Calculated properties

compound, space group, system, theory, result
orthorhombic Cd3In, "Immm, orthorhombic", "+1.6% strain along the [100] axis, no transverse cell relaxation", DFT (PBEsol), N(E) within ~0.2 eV of E_F 0.335 states/eV per atom; mean Fermi speed 11.95 10⁵ m/s; applied uniaxial stress (σ > 0 for tension) 1.780 GPa
rhombohedral HfMo3WZr, "R3m, rhombohedral", +3% biaxial strain parallel to (0001), DFT (PBE), N(E) within ~0.2 eV of E_F 0.520 states/eV per atom
monoclinic C2Ge2Si3Sn, "Cm, monoclinic", +0.5% biaxial strain parallel to (001), DFT (PBE), N(E) within ~0.2 eV of E_F 0.073 states/eV per atom; elastic strain energy 0.422 meV/atom; mean in-plane stress σ_∥ (positive = tensile) 0.860 GPa
monoclinic LaTe4V, "P2/m, monoclinic", -, rVV10, N(E) within ~0.2 eV of E_F 0.747 states/eV per atom; spin polarisation of the electronic states near the Fermi level 50.39 %; largest on-site spin moment 1.380 μB
LuNbSe4, -, "two-dimensional (2D) nanosheet, uniaxially strained in-plane by +0.75%, normal to a shortest lattice vector", DFT (PBEsol), N(E) within ~0.2 eV of E_F 0.151 states/eV per atom; elastic strain energy 0.445 meV/atom; 2D uniaxial stress σ (positive in tension) 0.432 N/m
B2 InRh, -, -, DFT (PBEsol), N(E) within ~0.2 eV of E_F 0.565 states/eV per atom; mean Fermi speed 3.841 10⁵ m/s
Ru3Pd2Ge2Si3, Cmmm, at 1.5 GPa, DFT (PBE), N(E) within ~0.2 eV of E_F 0.320 states/eV per atom
2H-silver, -, -, WC, N(E) within ~0.2 eV of E_F 0.294 states/eV per atom; mean Fermi speed 12.91 10⁵ m/s
TaAs, P63mc, -, DFT (r2SCAN), N(E) within ~0.2 eV of E_F 0.459 states/eV per atom; mean Fermi speed 2.021 10⁵ m/s; E − E(I41md) 820.4 meV/atom
Se2SnTe2Zr, -, "two-dimensional (2D) nanosheet, in-plane strain: +3%, biaxial", DFT (PBE), N(E) within ~0.2 eV of E_F 0.289 states/eV per atom; elastic strain energy 14.71 meV/atom; mean normal membrane stress (tension positive) 1.542 N/m
orthorhombic IrSi4Ti, "Amm2, orthorhombic", -, DFT (PBEsol), N(E) within ~0.2 eV of E_F 0.500 states/eV per atom
monoclinic GeNi4Si3, "Pm, monoclinic", sheared by +0.75% between the [100] and [001] axes, DFT (PBEsol), N(E) within ~0.2 eV of E_F 0.301 states/eV per atom
rhombohedral Co2Cu4Pt, "R3m, rhombohedral", -, DFT (r2SCAN), N(E) within ~0.2 eV of E_F 0.622 states/eV per atom; spin polarisation of the electronic states near the Fermi level -51.97 %; largest on-site spin moment 2.034 μB
tetragonal Al3CuNi2, "P4mm, tetragonal", "ε_[001] = +2.4%, uniaxial", DFT (PBE), N(E) within ~0.2 eV of E_F 0.347 states/eV per atom
hexagonal AgAu2Sn, "P-6m2, hexagonal", -0.8% biaxial strain parallel to (0001), r2SCAN+rVV10, N(E) within ~0.2 eV of E_F 0.463 states/eV per atom; mean Fermi speed 8.464 10⁵ m/s
orthorhombic CrSi6Zr2, "C222, orthorhombic", -2.4% biaxial strain parallel to (100), DFT (PBE), N(E) within ~0.2 eV of E_F 0.306 states/eV per atom; elastic strain energy 19.36 meV/atom; mean in-plane stress σ_∥ (positive = tensile) -9.020 GPa
PtCu3Al4, P4/mmm, -1.5% biaxial strain in the (001) plane, DFT (PBEsol), N(E) within ~0.2 eV of E_F 0.250 states/eV per atom; mean in-plane stress σ_∥ (positive = tensile) -0.774 GPa
tetragonal Ge2N4SbTl, "I-4, tetragonal", at the lattice parameters of TlYGe2N4, DFT (PBE), N(E) within ~0.2 eV of E_F 0.461 states/eV per atom
monoclinic Ge3Sn2, "Cm, monoclinic", "+2.25% (001) biaxial strain, out-of-plane dimension fixed", DFT (PBEsol), N(E) within ~0.2 eV of E_F 0.072 states/eV per atom; elastic strain energy 10.03 meV/atom; mean in-plane stress σ_∥ (positive = tensile) 2.604 GPa
hexagonal lanthanum pentanickel (LaNi5), "P6/mmm, hexagonal", at the lattice parameters of LuNi5, DFT-LDA, N(E) within ~0.2 eV of E_F 1.193 states/eV per atom; largest on-site spin moment 0.000 μB
orthorhombic FeMnNiPt, "Pmmm, orthorhombic", -, DFT (PBE), N(E) within ~0.2 eV of E_F 1.092 states/eV per atom; mean Fermi speed 3.000 10⁵ m/s; spin polarisation of the electronic states near the Fermi level -41.69 %; largest on-site spin moment 3.344 μB
tetragonal CNNbTa, "P4/mmm, tetragonal", "+4.5% strain along the [001] axis, no transverse cell relaxation", SCAN, N(E) within ~0.2 eV of E_F 0.391 states/eV per atom; mean Fermi speed 8.267 10⁵ m/s; elastic strain energy 39.55 meV/atom; applied uniaxial stress (σ > 0 for tension) 24.03 GPa
TaNbIr2, P4/mmm, -0.8% biaxial strain in the (001) plane, DFT (PBE), N(E) within ~0.2 eV of E_F 0.783 states/eV per atom
IrCoNiSi6, I4mm, -, DFT-LDA, N(E) within ~0.2 eV of E_F 0.278 states/eV per atom